Simulation summary

GaAs (space group F-43m), cleavage on the (110) plane; r²SCAN (remark: this method missed its lab check; leaves out plastic flow and lattice trapping); mode I critical stress intensity factor from the Griffith criterion, minimized over crack-front directions 0.405 MPa m^0.5; Griffith K_Ic for the toughest crack-front direction 0.434 MPa m^0.5
free-standing (001) slab of monoclinic (P21/c) HfO2 with 6 cation layers, adsorbate density 2 HF/26 Å² on each face; r2SCAN+rVV10 (remark: not checked against measurements; sensitive to the arrangement of H); mean bond length of OH with 2 nearest-neighbour cations at the face of lower vacuum energy 2.12 Å; mean q_Bader of OH bound to 2 cations (face with lower E_vac) -0.64 e
Mo(PhEt) adsorbed on Mo(321), PhEt: ethylbenzene; rev-vdW-DF2 (remark: this method missed its lab check); formation energy relative to Mo(s), CH4(g) and H2(g) 5.24 eV
*MoCl4 + *H → *MoCl3 + *HCl on MoSi2(10-11) (hexagonal, Si-terminated); rev-vdW-DF2 (remark: the surface itself rearranges; the saddle is only one stage's, and another may be higher; DFT didn't follow the whole path); Mo–Cl distance in the transition state, breaking bond 2.60 Å; Cl···H distance in the TS geometry (bond making) 1.55 Å; magnitude of the imaginary frequency at the transition state in the rigid-slab approximation 687 cm-1; net Bader charge of the adsorbate at the transition state -1.07 e; ZPE correction to E_a,fwd -0.09 eV
amorphous indium zinc oxide with an atomic In:Zn ratio of 1:5, O atom (bonded to 4 Zn; 3.49 Å from the defect) at an O vacancy (charge 0; the missing O was bonded to 4 Zn; nearest metals Zn at 1.5 Å, Zn at 1.8 Å, Zn at 2.0 Å, Zn at 2.4 Å and Zn at 3.2 Å); r²SCAN (remark: not checked against measurements; a learned potential made the glass; with the core hole its sign may differ); initial-state oxygen 1s core-electron binding energy minus its mean value in the film without defects 0.06 eV; change in the atom's initial-state O 1s binding energy on introducing the defect -0.04 eV
gas-phase dissociation ZnMe(tBu)⁻ → Zn(tBu)⁻ + CH3; ωB97M-V//ωB97X-D3(BJ) (remark: not checked against measurements; more diffuse functions might bind the anion more; the ion is at best metastable); D(0 K) 1.70 eV
Mo3P (space group I-42m); rev-vdW-DF2 (remark: not checked against measurements); ΔE_f (from solid Mo and black phosphorus) -0.35 eV atom⁻¹
additional N atom in a-WN, results from individual cells averaged; r²SCAN (remark: not checked against measurements; a cell of the glass isn't fully settled; a learned potential made the glass); zero-point correction to the solution energy at the most stable site (from N2 gas) 0.03 eV
amorphous 2:2:1 indium-gallium-zinc oxide, H atom (of a hydroxyl; nearest O at 0.975 and 2.01 Å; its O has Ga at 1.90 Å (which has 4 O), In at 2.26 Å (5 O)) at interstitial H (charge -1; as a hydroxyl; nearest metals Ga at 2.3 Å, Ga at 2.8 Å, In at 2.9 Å, Zn at 2.9 Å and In at 3.3 Å); HSE06 on r2SCAN geometries (remark: such values missed their lab check, which had only other elements; a learned potential made the glass; metals trap two of the electrons, and in HSE06 such forms are almost never as stable as charge +1; includes a lasting rearrangement of the glass); ²H NMR quadrupolar coupling parameter C_Q 0.273 MHz; EFG tensor asymmetry 0.10
Si(001)-(2×1):H surface (termination intact outside the sites involved), band of the antisymmetric Si-Cl stretch of Cl bonded to Si (one mode per cell) at the reacting site after the step SiCl2(g) → SiCl2* (at the two atoms of one dimer (bare Ge and bare Ge)), slab model with a cell area of 2.4 nm²; GGA-PBEsol (remark: the product may have lower forms); average interatomic distance in the bonds that stretch 2.058 Å
amorphous SiO2 on amorphous InGaZnO4, O atom (bonded to 2 Ga at 1.94 to 2.12 Å, 1 Zn at 2.05 Å and 1 In at 2.18 Å; 6.6 Å into the amorphous InGaZnO4 from the interface) in a stack; HSE (remark: one small model of the interface); q_IAO(O) in the ground state -0.89 e
reaction Rh(chd)* + O* → Rh* + cyclo[CH(O)CH2CH2CHCHCH]* on Rh(111), chd: 1,3-cyclohexadiene; optB88-vdW//rev-vdW-DF2 (remark: this method puts whole depositions too far uphill); reaction energy relative to isolated adsorbed species, without coadsorbate interactions 0.63 eV